DFT results

Au_Si at the 30° Shockley partial in cubic Si [Fd3̄m, cubic] (Burgers vector 1/6⟨112⟩, line along ⟨110⟩, glide plane (111), core structure: glide set, with its core atoms paired along the line, one defect per 15.4 Å of line) was studied in r2SCAN (remark: this method missed its lab check; may be wrong, to judge by measurements), where its binding energy to the dislocation (positive if they attract, Fermi level at mid-gap, charge -1 at the core and 0 in the bulk) equals 1.40 eV.
The N interstitial at a ⟨100⟩ edge dislocation in cubic Mo [Im3̄m, cubic] (Burgers vector ⟨100⟩, line along ⟨011⟩, glide plane (011), one defect per 8.9 Å of line) was studied in RPBE on PBEsol geometries (remark: the same calculation in r2SCAN missed its lab check in other metals), where its binding energy to the dislocation (positive if they attract) equals 2.41 eV.
Within r2SCAN on PBEsol geometries, substitutional Bi (Al site) at the 1/2⟨110⟩ dislocation of edge character in cubic Al [Fm3̄m, cubic] (Burgers vector 1/2⟨110⟩, line along ⟨112⟩, glide plane (111), one defect per 9.8 Å of line) (remark: this method missed its lab check) is found to have a binding energy to the dislocation (positive if they attract) of 1.03 eV.
Within HSE06 on r2SCAN geometries, zinc on the gallium sublattice at the As-core 30° Shockley partial dislocation in cubic GaAs [F4̄3m, cubic] (Burgers vector 1/6⟨112⟩, line along ⟨110⟩, glide plane (111), core structure: glide set, with its core atoms paired along the line, one defect per 16.0 Å of line) (remark: the same calculation in r2SCAN missed its lab check in Si; includes the potential of a charged line, which depends on the cell) is found to have a binding energy to the dislocation (positive if they attract, Fermi level 0.12 eV above the valence band) of 0.38 eV and a binding energy to the dislocation (positive if they attract, Fermi level 0.93 eV above the valence band) of 0.38 eV.